First-principles data

At the PBE0-D3(BJ) level, gaseous AuMe(C2H4) shows a shortest Au-C bond in the coordination sphere of the central atom of 2.039 Å, a largest Au-C separation between central Au and a ligand C of 2.221 Å, an intrinsic atomic orbital charge on the central Au of 0.43 e and a QTAIM charge on the central Au of 0.13 e.
At the PBE0-D3(BJ) level, gaseous AuMe3(N2) shows a shortest Au-C bond in the coordination sphere of the central atom of 2.012 Å, a largest Au-C separation between central Au and a ligand C of 2.108 Å, an Au-N bond length (central atom to ligand) of 2.133 Å, an intrinsic atomic orbital charge on the central Au of 0.99 e and a QTAIM charge on the central Au of 0.51 e.